{"formula": "hydroxylated (101) surface of α-cristobalite SiO₂ with 4.9 single silanol groups nm⁻²", "case": "etch step (*O)2SiF2 + HF(g) + NH3(g) → (*O)SiF3 + *OH + NH3(g) (HF breaking the Si-O back bond, with NH3 as the proton's relay; once the site has reacted with 1 HF), A = 1.63 nm² per surface cell", "xc": "transition-state theory on rev-vdW-DF2//r2SCAN+rVV10", "remark": "r2SCAN+rVV10 missed its lab check on barriers; a higher saddle may lie on the way; the products lie above the transition state", "log10 of the rate constant of crossing the barrier in s⁻¹ (from the adsorbed state, 25 °C)": 1.8, "log10 of the rate constant of crossing the barrier in s⁻¹ (from the adsorbed state, 250 °C)": 6.7, "log10 of the rate constant of crossing the barrier in s⁻¹ (from the adsorbed state, 600 °C)": 9.3}
{"formula": "reduced-density amorphous InGaZnO₄ (ρ = 4.75 g cm⁻³)", "case": "O atom (of a hydroxyl; neighbours Ga at 1.94 Å (which has 4 O), Zn at 2.19 Å (4 O), Zn at 2.21 Å (4 O); H at 0.989 Å; 0.99 Å from the defect) at interstitial H (charge +1; as a hydroxyl; nearest metals Ga at 2.4 Å, Ga at 2.6 Å, Zn at 2.7 Å, Zn at 2.9 Å and In at 3.2 Å), broadening of 1 eV, energy axis shifted so the ZnO peak matches experiment", "xc": "r2SCAN with half a core hole", "remark": "not checked against measurements; a learned potential made the glass", "peak cross-section of the O K-edge absorption (1st of 3 peaks) [Mb]": 0.94, "peak cross-section of the O K-edge absorption (2nd of 3 peaks) [Mb]": 1.08, "peak cross-section of the O K-edge absorption (3rd of 3 peaks) [Mb]": 1.39}